r²SCAN ΔSCF on r²SCAN+rVV10 geometries predicts that a surface Hf atom (bonded to 6 O, and to O of the adsorbate; 1.1 Å below the adsorbate-free surface's top heavy atom) beside the adsorbed product of the step O-H* + MoO2Cl2 → O-MoO2Cl* + HCl on hydroxylated monoclinic HfO2(001), with 7.6 bridging OH per nm² (coverage 0.95 per nm²) (remark: its lab check passed, but had no case like this; its calibration, in a metal, may not carry over; the product may have lower forms; less sure for a transition metal in a compound) has a Hf 4f7/2 core ionization energy (relative to the vacuum level of the surface with no adsorbate, calibrated using one experimental peak) of 21.25 eV.